compound & space group & system & theory & remark & top zone-centre optical mode [1/cm] \\
\hline
Ti-W-Al-Co compound TiW$_{2}$AlCo$_{8}$ & P3m1 & - & EAM (force field) & without LO-TO splitting & 404 \\
Cs2RbF3 & I4/mmm & +2.4% biaxial strain in the (110) plane & GGA-PBE & without LO-TO splitting & 174 \\